Computed values

At the LAK on r²SCAN geometries level, an H on metal at an O vacancy holding one H (charge +1) in amorphous In-Ga-Zn oxide (In:Ga:Zn = 2:1:1) (remark: such values missed their lab check, which had only other elements; a learned potential made the glass; some sites include a lasting rearrangement of the glass) shows a size of the quadrupole coupling C_Q of ²H (mean over 24 sites) of 0.054 MHz, a size of the quadrupole coupling C_Q of ²H (lowest of 24 sites) of 0.022 MHz, a size of the quadrupole coupling C_Q of ²H (highest of 24 sites) of 0.086 MHz, a scatter (1σ) of the size of the quadrupole coupling C_Q of ²H (over 24 sites) of 0.018 MHz and a size of the quadrupole coupling C_Q of ²H (mean over the 4 sites where it's bonded to 2 In) of 0.050 MHz.